carbon (space group Fd-3m), B_i defect, charge -1, no free-carrier scattering, 1e20 defects/cm³ by PBEsol (partly with r2SCAN force constants) + T-matrix and Boltzmann transport (remark: the same calculation in r2SCAN missed its lab check on dopants that give free carriers; from a small supercell, whose images affect the defect strongly) → reduction of the lattice thermal conductivity at 300 K 65 %, added thermal resistivity at 300 K 0.82 m K/kW